First-principles data

According to HSE06, As on the Si site neighboring Zr on the Si site in alpha-quartz silicon(IV) oxide (charge 0, spin 1/2, about C1 symmetry, nucleus: Si with 4 O at 1.61 to 1.63 Å, 3.11 Å from the atom with the most spin) (remark: this charge is never the stable one) has a net spin on the atom (in its Voronoi cell) of 0.009 electrons, a net s spin on the atom (in its PAW sphere) of 0.002 electrons, a net p spin on the atom (in its PAW sphere) of 0.005 electrons and a net d spin on the atom (in its PAW sphere) of 0.004 electrons.
According to HSE06, Ca on the Hf site neighboring S on the O site in monoclinic hafnium(IV) oxide [P21/c, no. 14] (charge +1, spin 1/2, on the O site with 3 Hf at a mean 2.08 Å, about C1 symmetry, nucleus: Hf with 6 O at 2.02 to 2.20 Å and 1 S at 2.50 Å, 2.5 Å from the atom with the most spin) (remark: this charge is never the stable one) has a net spin on the atom (in its Voronoi cell) of -0.001 electrons and a net d spin on the atom (in its PAW sphere) of -0.004 electrons.
According to r2SCAN on HSE06 geometries, a substitutional Al impurity neighboring a single vacancy in diamond (carbon) (charge 0, spin 1/2, about Cs symmetry, nucleus: C with 4 C at 1.54 to 1.56 Å, 2.46 Å from the atom with the most spin) has a net spin on the atom (in its Voronoi cell) of 0.020 electrons.
According to HSE06, N on the C site neighboring the Si vacancy in zinc-blende carborundum (3C polytype, charge -1, spin 1, about C3v symmetry, nucleus: Si with 4 C at 1.88 to 1.89 Å, 4.66 Å from the atom with the most spin, mean of 6 alike) has a net spin on the atom (in its Voronoi cell) of 0.004 electrons, a net p spin on the atom (in its PAW sphere) of 0.002 electrons and a net d spin on the atom (in its PAW sphere) of 0.001 electrons.